DFT results

wurtzite AlN with B on 16.7% of the cation sites, (0001) film at +1% biaxial strain, one quasi-random Al40B8N48 cell, single domain by DFT (LDA) (remark: not checked against measurements) -> piezoelectric coefficient e33 1.74 C m⁻², piezoelectric coefficient e31 -0.53 C m⁻², piezoelectric coefficient e15 -0.14 C m⁻², e31,f -1.10 C m⁻²
oxygen-deficient, aluminum-doped HfO2 in the polar Pca21 structure (compensating vacancies on 1.56% of O sites, dopants on 6.25% of cation sites and filling adjacent cation layers one by one along the c axis), cell and ions relaxed to zero stress, Hf30Al2O63 cell, single-domain state, 1 along the long axis, 3 along P measured from the fluorite phase by DFT-PBEsol (remark: not checked against measurements) -> piezoelectric coefficient e33 -1.31 C m⁻², piezoelectric coefficient e31 -1.83 C m⁻², piezoelectric coefficient e32 -1.33 C m⁻², piezoelectric coefficient e15 -0.28 C m⁻², piezoelectric coefficient e24 0.64 C m⁻²
(Ca, Zr)-codoped w-GaN with Ca on 8.33% and Zr on 8.33% of cation sites, fully relaxed, single Ga40Ca4Zr4N48 SQS, single domain by DFT (r2SCAN) (remark: not checked against measurements) -> piezoelectric coefficient e33 1.07 C m⁻², piezoelectric coefficient e31 -0.44 C m⁻², piezoelectric coefficient e15 -0.30 C m⁻², e31,f -0.82 C m⁻²
(In, Gd)-codoped w-AlN with In on 12.5% and Gd on 12.5% of cation sites, fully relaxed, single Al36In6Gd6N48 SQS, single domain by r2SCAN+rVV10 (remark: not checked against measurements) -> piezoelectric coefficient e33 1.59 C m⁻², piezoelectric coefficient e31 -0.66 C m⁻², piezoelectric coefficient e15 -0.41 C m⁻², e31,f -1.27 C m⁻²
polar orthorhombic (Pca21) ZrO2 with Ca on 3.12% of the cation sites and compensating vacancies on 1.56% of the O sites, (111) film at +1% biaxial strain, one quasi-random Zr31CaO63 cell, single domain, axis 1 the long one and 3 along the polarization as counted from fluorite by DFT (r2SCAN) (remark: not checked against measurements) -> piezoelectric coefficient e33 -1.19 C m⁻², piezoelectric coefficient e31 -1.93 C m⁻², piezoelectric coefficient e32 -1.86 C m⁻², piezoelectric coefficient e15 -0.32 C m⁻², piezoelectric coefficient e24 0.69 C m⁻²
polar orthorhombic (Pca21) HfO2 with Ce on 12.5% of the cation sites, stress-free, one quasi-random Hf28Ce4O64 cell, single domain, axis 1 the long one and 3 along the polarization as counted from fluorite by r2SCAN+rVV10 (remark: not checked against measurements) -> piezoelectric coefficient e33 -1.57 C m⁻², piezoelectric coefficient e31 -1.48 C m⁻², piezoelectric coefficient e32 -1.38 C m⁻², piezoelectric coefficient e15 -0.18 C m⁻², piezoelectric coefficient e24 0.64 C m⁻²
scandium-doped HfO2 in the polar Pca2_1 phase, Sc on 6.25% of cation sites with compensating V_O on 1.56% of O sites, (111)-oriented film, ε = 0% (biaxial), one Hf30Sc2O63 special quasirandom structure, monodomain, x1 along the long cell axis, x3 along P referenced to fluorite by DFT (LDA) (remark: not checked against measurements) -> piezoelectric coefficient e33 -1.26 C m⁻², piezoelectric coefficient e31 -1.06 C m⁻², piezoelectric coefficient e32 -1.26 C m⁻², piezoelectric coefficient e15 -0.12 C m⁻², piezoelectric coefficient e24 0.70 C m⁻²
barium-doped ZrO2 in the polar Pca2_1 phase, Ba on 3.12% of cation sites with compensating V_O on 1.56% of O sites, (111)-oriented film, ε = -2% (biaxial), one Zr31BaO63 special quasirandom structure, monodomain, x1 along the long cell axis, x3 along P referenced to fluorite by DFT (r2SCAN) (remark: not checked against measurements) -> piezoelectric coefficient e33 -2.01 C m⁻², piezoelectric coefficient e31 -1.49 C m⁻², piezoelectric coefficient e32 -2.30 C m⁻², piezoelectric coefficient e15 -0.21 C m⁻², piezoelectric coefficient e24 0.70 C m⁻²
(Zn, Hf)-codoped w-Al0.75Sc0.25N with Zn on 2.08% and Hf on 2.08% of cation sites, fully relaxed, single Al34Sc12HfZnN48 SQS, single domain by DFT (r2SCAN) (remark: not checked against measurements) -> piezoelectric coefficient e33 2.15 C m⁻², piezoelectric coefficient e31 -0.67 C m⁻², piezoelectric coefficient e15 -0.27 C m⁻², e31,f -1.78 C m⁻²
wurtzite AlN with Ga on 8.33% of the cation sites and La on 8.33% of the cation sites, stress-free, one quasi-random Al40Ga4La4N48 cell, single domain by hybrid DFT (HSE06) (remark: not checked against measurements) -> piezoelectric coefficient e33 1.49 C m⁻², piezoelectric coefficient e31 -0.54 C m⁻², piezoelectric coefficient e15 -0.47 C m⁻², e31,f -1.03 C m⁻²
AlN (wurtzite), Sc content 50% of all cation sites, Sc in alternate (0001) layers only, no external stress, supercell composition Al24Sc24N48, one polar domain by DFT-PBEsol (remark: functionals disagree widely) -> piezoelectric coefficient e33 2.21 C m⁻²
polar orthorhombic (Pca21) ZrO2 with Lu on 18.8% of the cation sites and compensating vacancies on 4.69% of the O sites, stress-free, one quasi-random Zr26Lu6O61 cell, single domain, axis 1 the long one and 3 along the polarization as counted from fluorite by DFT (r2SCAN) (remark: not checked against measurements; the polar phase is strongly distorted; functionals disagree widely) -> piezoelectric coefficient e33 0.28 C m⁻²